- antifluorite Mg2Sn (Fm-3m): PET-OMat-S (machine-learned potential) softest optical mode frequency at q = 0 (negative if unstable) 174.5 cm⁻¹
- Co5Ni3Ru2 (Amm2, orthorhombic): SevenNet-0 (machine-learned potential) softest optical mode frequency at q = 0 (negative if unstable) 62.05 cm⁻¹
- Ni5Cu3 (Cmmm, orthorhombic): PBEsol softest optical mode frequency at q = 0 (negative if unstable) 138.6 cm⁻¹
- UCr2 (Fd-3m): PET-OMat-S (machine-learned potential) softest optical mode frequency at q = 0 (negative if unstable) 54.15 cm⁻¹
- Zr3GaC (Cmcm): MACE-MPA-0 (machine-learned potential) softest optical mode frequency at q = 0 (negative if unstable) 96.03 cm⁻¹
- SrCuSF (P4/nmm, tetragonal): PBEsol softest optical mode frequency at q = 0 (negative if unstable) 76.71 cm⁻¹, relative permittivity ε_r (electronic contribution, averaged over directions) 5.524, n_avg (long-wavelength limit, mean over directions) 2.350
- CS14 (R-3m), at 4.5 GPa: HSE06+D3(BJ) softest optical mode frequency at q = 0 (negative if unstable) 37.76 cm⁻¹
- RuPdCo (P3m1, trigonal): PET-OMat-S (machine-learned potential) softest optical mode frequency at q = 0 (negative if unstable) 62.86 cm⁻¹
- VNi2Al (P4/mmm, tetragonal): HSE06 softest optical mode frequency at q = 0 (negative if unstable) 160.9 cm⁻¹
- NbRuCo4 (F-43m, cubic): PBEsol softest optical mode frequency at q = 0 (negative if unstable) 103.5 cm⁻¹
- Rb4MoS4 (P-43m, cubic): PBEsol softest optical mode frequency at q = 0 (negative if unstable) 33.48 cm⁻¹
- ZrPdSi3 (P2/m, monoclinic): PET-OMat-S (machine-learned potential) softest optical mode frequency at q = 0 (negative if unstable) 79.58 cm⁻¹
- MgAu2CoC (P4/mmm, tetragonal): PBEsol softest optical mode frequency at q = 0 (negative if unstable) -27.81 cm⁻¹
- NiAg2Mn2O6 (R-3, rhombohedral): PET-OMat-S (machine-learned potential) (remark: not the ground state) softest optical mode frequency at q = 0 (negative if unstable) 12.20 cm⁻¹
- CoPd4Ni2Cu (P4mm): r2SCAN (remark: doubtful: the result may have an error that comes from the set-up or the analysis) softest optical mode frequency at q = 0 (negative if unstable) -87.98 cm⁻¹
- Nb4Ru5Pt (C2/m, monoclinic): PBEsol softest optical mode frequency at q = 0 (negative if unstable) 85.24 cm⁻¹
- UCoGa5 (P4/mmm, tetragonal): PET-OMat-S (machine-learned potential) softest optical mode frequency at q = 0 (negative if unstable) 97.83 cm⁻¹
- MgZn5Se6 (P-62m): PET-OMat-S (machine-learned potential) softest optical mode frequency at q = 0 (negative if unstable) -138.3 cm⁻¹
- BaLi4Sb2 (R-3m, rhombohedral): MACE-MPA-0 (machine-learned potential) softest optical mode frequency at q = 0 (negative if unstable) 59.75 cm⁻¹
- Cd2ZnS2Se (P3m1, trigonal), at a pressure of 4.5 GPa: Stillinger-Weber (force field) softest optical mode frequency at q = 0 (negative if unstable) 74.49 cm⁻¹
- LaSn2TaO6 (R-3, rhombohedral): SevenNet-0 (machine-learned potential) softest optical mode frequency at q = 0 (negative if unstable) -53.78 cm⁻¹
- CsTlHg2Sb2 (P-3m1, trigonal): r2SCAN softest optical mode frequency at q = 0 (negative if unstable) 15.24 cm⁻¹
- Pb2FeMoO6 (Fm-3m): MACE-MPA-0 (machine-learned potential) softest optical mode frequency at q = 0 (negative if unstable) -142.5 cm⁻¹
- NpGa2 (Fd-3m, cubic): LDA softest optical mode frequency at q = 0 (negative if unstable) 55.01 cm⁻¹
- Sb4S2Se3Te (Pm, monoclinic): PET-OMAD-S+D3(BJ) (machine-learned potential) softest optical mode frequency at q = 0 (negative if unstable) 34.71 cm⁻¹
- HfTaW2Ge2 (P4mm, tetragonal): HSE06 softest optical mode frequency at q = 0 (negative if unstable) 80.19 cm⁻¹
- Fe3Mn2 (I4/mmm): PET-OMat-S (machine-learned potential) softest optical mode frequency at q = 0 (negative if unstable) 159.6 cm⁻¹
- C8H6S2 (P21/c, monoclinic): HSE06+D3(BJ) softest optical mode frequency at q = 0 (negative if unstable) 33.36 cm⁻¹
- LiBeP (P63/mmc): MACE-MPA-0 (machine-learned potential) softest optical mode frequency at q = 0 (negative if unstable) 106.3 cm⁻¹
- CsBe4As3 (P4/mmm, tetragonal): PBEsol softest optical mode frequency at q = 0 (negative if unstable) 60.87 cm⁻¹
- V4Re3 (I4/mmm, tetragonal): PET-OMAD-S (machine-learned potential) softest optical mode frequency at q = 0 (negative if unstable) 73.74 cm⁻¹
- C4H5N3Se (P-1, triclinic): rVV10 softest optical mode frequency at q = 0 (negative if unstable) 28.95 cm⁻¹